First-principles data

At the HSE06 level, C on As's site in luzonite Ga3AlAs4 [P-43m] (an ordered alloy) (remark: not checked against measurements) shows a highest stable charge of 0.00 e and a lowest stable charge of -1 e.

According to DD-RSH-CAM, erbium replacing tantalum (Er_Ta) in LiNbO3-type LiTaO₃ (remark: a further charge may be stable) has a highest stable charge of 4 e and a lowest stable charge of -2 e.

At the DD-RSH-CAM level, iridium replacing gallium (Ir_Ga) in cubic ordered Ga₀.₇₅Al₀.₂₅P [P-43m] (alloy with an ordered atomic arrangement) (remark: a charge may not be stable) shows a highest stable charge of 2 e and a lowest stable charge of -2 e.

At the HSE06 level, a palladium substitutional on dysprosium in Dy2O3 [No. 206] (on the 8a site with 6 O neighbours at a mean 2.28 Å) (remark: a charge may not be stable; the carriers may be the host's own; a further charge may be stable) shows a highest stable charge of 3 e.